1. gaseous WCl5(OiPr), name: pentachloro(isopropoxo)tungsten: G0W0@ωB97X-D3(BJ)//ωB97X-D3(BJ) (remark: not checked against measurements) binding energy of occupied level 1, counted from the highest, with levels of like energy grouped 10.7 eV, binding energy of occupied level 2, counted from the highest, with levels of like energy grouped 11.4 eV, binding energy of occupied level 3, counted from the highest, with levels of like energy grouped 11.6 eV, binding energy of occupied level 4, counted from the highest, with levels of like energy grouped 11.7 eV, binding energy of occupied level 5, counted from the highest, with levels of like energy grouped 13.0 eV, binding energy of occupied level 6, counted from the highest, with levels of like energy grouped 13.5 eV
2. gaseous RhI3, name: rhodium triiodide: G0W0@ωB97X-D3(BJ)//ωB97X-D3(BJ) (remark: not checked against measurements; a ground state's spin is unsure) binding energy of occupied level 1, counted from the highest, with levels of like energy grouped 9.0 eV, binding energy of occupied level 2, counted from the highest, with levels of like energy grouped 9.1 eV, binding energy of occupied level 3, counted from the highest, with levels of like energy grouped 9.2 eV, binding energy of occupied level 4, counted from the highest, with levels of like energy grouped 9.8 eV, binding energy of occupied level 5, counted from the highest, with levels of like energy grouped 11.8 eV, binding energy of occupied level 6, counted from the highest, with levels of like energy grouped 11.9 eV
3. gaseous ZrCp(NMe2), name: (cyclopentadienyl)(dimethylamido)zirconium: G0W0@ωB97X-D3(BJ)//ωB97X-D3(BJ) (remark: not checked against measurements) binding energy of occupied level 1, counted from the highest, with levels of like energy grouped 5.6 eV, binding energy of occupied level 2, counted from the highest, with levels of like energy grouped 5.9 eV, binding energy of occupied level 3, counted from the highest, with levels of like energy grouped 8.0 eV, binding energy of occupied level 4, counted from the highest, with levels of like energy grouped 8.8 eV, binding energy of occupied level 5, counted from the highest, with levels of like energy grouped 9.1 eV, binding energy of occupied level 6, counted from the highest, with levels of like energy grouped 10.7 eV
4. gaseous SeHBr, name: bromohydridoselenium: G0W0@ωB97X-D3(BJ)//ωB97X-D3(BJ) binding energy of occupied level 1, counted from the highest, with levels of like energy grouped 9.3 eV, binding energy of occupied level 2, counted from the highest, with levels of like energy grouped 11.0 eV, binding energy of occupied level 3, counted from the highest, with levels of like energy grouped 11.9 eV, binding energy of occupied level 4, counted from the highest, with levels of like energy grouped 12.9 eV, binding energy of occupied level 5, counted from the highest, with levels of like energy grouped 14.6 eV
5. gaseous YCl2(NCO), name: dichloro(isocyanato)yttrium: G0W0@ωB97X-D3(BJ)//ωB97X-D3(BJ) (remark: not checked against measurements) binding energy of occupied level 1, counted from the highest, with levels of like energy grouped 11.2 eV, binding energy of occupied level 2, counted from the highest, with levels of like energy grouped 11.9 eV, binding energy of occupied level 3, counted from the highest, with levels of like energy grouped 12.1 eV, binding energy of occupied level 4, counted from the highest, with levels of like energy grouped 12.5 eV, binding energy of occupied level 5, counted from the highest, with levels of like energy grouped 12.8 eV, binding energy of occupied level 6, counted from the highest, with levels of like energy grouped 15.8 eV
6. gaseous RhH(CO)3, name: tricarbonylhydridorhodium: G0W0@ωB97X-D3(BJ)//ωB97X-D3(BJ) (remark: not checked against measurements) binding energy of occupied level 1, counted from the highest, with levels of like energy grouped 8.4 eV, binding energy of occupied level 2, counted from the highest, with levels of like energy grouped 9.3 eV, binding energy of occupied level 3, counted from the highest, with levels of like energy grouped 9.6 eV, binding energy of occupied level 4, counted from the highest, with levels of like energy grouped 10.4 eV, binding energy of occupied level 5, counted from the highest, with levels of like energy grouped 11.0 eV, binding energy of occupied level 6, counted from the highest, with levels of like energy grouped 14.8 eV
7. gaseous (CH2SiH3)2, name: 1,4-disilabutane: G0W0@ωB97X-D3(BJ)//ωB97X-D3(BJ) binding energy of occupied level 1, counted from the highest, with levels of like energy grouped 10.4 eV, binding energy of occupied level 2, counted from the highest, with levels of like energy grouped 12.3 eV, binding energy of occupied level 3, counted from the highest, with levels of like energy grouped 12.3 eV, binding energy of occupied level 4, counted from the highest, with levels of like energy grouped 13.3 eV, binding energy of occupied level 5, counted from the highest, with levels of like energy grouped 13.3 eV, binding energy of occupied level 6, counted from the highest, with levels of like energy grouped 13.7 eV
8. gaseous ZrH2Cl, name: chlorodihydridozirconium: G0W0@ωB97X-D3(BJ)//ωB97X-D3(BJ) (remark: not checked against measurements; a structure keeps a stray imaginary mode) binding energy of occupied level 1, counted from the highest, with levels of like energy grouped 7.9 eV, binding energy of occupied level 2, counted from the highest, with levels of like energy grouped 10.6 eV, binding energy of occupied level 3, counted from the highest, with levels of like energy grouped 11.3 eV, binding energy of occupied level 4, counted from the highest, with levels of like energy grouped 12.3 eV, binding energy of occupied level 5, counted from the highest, with levels of like energy grouped 13.1 eV, binding energy of occupied level 6, counted from the highest, with levels of like energy grouped 24.5 eV